DFT results

[r²SCAN] Hf6PdGa2 (P-62m, No. 189), (10-10) facet, film 6.7 angstroms in thickness: mean nearest-neighbour (NN) spacing = 2.804 Å, distance between the top and bottom atomic planes of the slab = 5.291 Å, shortest nearest-neighbor distance = 2.716 Å
[r2SCAN+D3(BJ)] Hf2TiTe6 (R-3), sheet, 1 layer: mean nearest-neighbour (NN) spacing = 2.819 Å, thickness t measured between outermost atomic centres = 3.461 Å, lattice constant a = 6.788 Å
[r²SCAN] ScPtAl (Pnma, No. 62), (001) facet, film 3.8 angstroms in thickness: mean nearest-neighbour (NN) spacing = 2.477 Å, distance between the top and bottom atomic planes of the slab = 2.515 Å, shortest nearest-neighbor distance = 2.476 Å
[HSE] CaInBr3 (Cmcm), (110) surface, 8.0 Å film: mean nearest-neighbour (NN) spacing = 2.886 Å, distance between the top and bottom atomic planes of the slab = 6.876 Å, shortest nearest-neighbor distance = 2.803 Å
[r²SCAN] Mo2Pd3 (I4/mmm, No. 139), (101) facet, film 8.1 angstroms in thickness: mean nearest-neighbour (NN) spacing = 2.623 Å, distance between the top and bottom atomic planes of the slab = 7.197 Å, shortest nearest-neighbor distance = 2.460 Å
[r²SCAN] Mg3Pd4Al2 (P-3m1, No. 164), (10-11) facet, film 10.3 angstroms in thickness: mean nearest-neighbour (NN) spacing = 2.588 Å, distance between the top and bottom atomic planes of the slab = 9.672 Å, shortest nearest-neighbor distance = 2.470 Å
[GGA-PBEsol] IrNi5 (C2/m, No. 12), (110) facet, film 12.8 angstroms in thickness: mean nearest-neighbour (NN) spacing = 2.434 Å, distance between the top and bottom atomic planes of the slab = 11.42 Å, shortest nearest-neighbor distance = 2.375 Å
[GGA-PBEsol] Pu2Pt (Pnma, No. 62), (010) facet, film 8.2 angstroms in thickness: mean nearest-neighbour (NN) spacing = 2.824 Å, distance between the top and bottom atomic planes of the slab = 6.756 Å, shortest nearest-neighbor distance = 2.816 Å
[r²SCAN] L12 TiPd3 (Pm-3m, No. 221), (311) facet, film 4.7 angstroms in thickness: mean nearest-neighbour (NN) spacing = 2.477 Å, distance between the top and bottom atomic planes of the slab = 3.251 Å, shortest nearest-neighbor distance = 2.371 Å
[HSE] Zn3S2Se (P31m), (10-10) surface, 11.5 Å film: mean nearest-neighbour (NN) spacing = 2.329 Å, distance between the top and bottom atomic planes of the slab = 10.25 Å, shortest nearest-neighbor distance = 2.259 Å
[r²SCAN] ordered Hf0.5Ti0.5Si2 (Pmma, No. 51), (100) facet, film 9.0 angstroms in thickness: mean nearest-neighbour (NN) spacing = 2.492 Å, distance between the top and bottom atomic planes of the slab = 7.621 Å, shortest nearest-neighbor distance = 2.351 Å
[HSE] ordered In0.25Al0.75As0.75Sb0.25 (P3m1, No. 156), (11-20) facet, film 6.2 angstroms in thickness: mean nearest-neighbour (NN) spacing = 2.487 Å, distance between the top and bottom atomic planes of the slab = 4.874 Å, shortest nearest-neighbor distance = 2.407 Å